GaAlNAs (space group Pmn21); HSE; density of states within about 0.4 eV of the Fermi level 0.029 states/eV per atom
TaWTi<sub>2</sub>C<sub>4</sub> (space group #25); r²SCAN; density of states within about 0.2 eV of the Fermi level 0.665 states/eV per atom
ordered Mg<sub>0.8</sub>Zn<sub>0.2</sub>S<sub>0.2</sub>Se<sub>0.8</sub> (space group #160); r²SCAN; formation energy -1.37 eV per atom
CaZnAgIn (space group #216); HSE; formation energy -0.28 eV per atom
Sc<sub>2</sub>Zr<sub>2</sub>FeRuCo<sub>2</sub> (space group #107), +2.4% biaxial strain parallel to (001), zero out-of-plane strain; r²SCAN+rVV10; calculated band gap 0.00 eV
Sr<sub>2</sub>AgP (space group #166); PET-OMat-S (machine-learned potential); bulk modulus 27 GPa
SrMn<sub>2</sub>H<sub>6</sub> (space group #191); HSE; longitudinal speed of sound in a polycrystal 4.809 km/s; transverse speed of sound in a polycrystal 2.634 km/s; elastic Debye temperature 398.5 K
Ti<sub>5</sub>NbCN<sub>5</sub> (space group #156); vdW-DF2; density of states within about 0.4 eV of the Fermi level 0.466 states/eV per atom
BeZnS<sub>2</sub> (space group #115), +3% uniaxial deformation along [001]; DD-r²SCANH; calculated band gap 4.48 eV
ordered ZnSe<sub>0.5</sub>Te<sub>0.5</sub> (space group #115), +0.5% uniaxial deformation along [001]; PBEsol on HSE06 bands with spin–orbit coupling; electron mobility at 300 K (mean over directions) 805.3 cm²/(V s); electron mobility at 300 K (along the stress) 855.0 cm²/(V s); electron mobility at 300 K (across the stress, on average) 780.5 cm²/(V s); hole mobility at 300 K (mean over directions) 144.5 cm²/(V s); hole mobility at 300 K (along the stress) 97.59 cm²/(V s); hole mobility at 300 K (across the stress, on average) 167.9 cm²/(V s)
ZrNb<sub>2</sub>W<sub>3</sub> (space group #123), same cell size and shape as MoNb<sub>2</sub>W<sub>3</sub>; SCAN+rVV10; density of states within about 0.2 eV of the Fermi level 0.870 states/eV per atom
FrCuS (space group #63); GGA-PBEsol; volume 33.7 Å³ per atom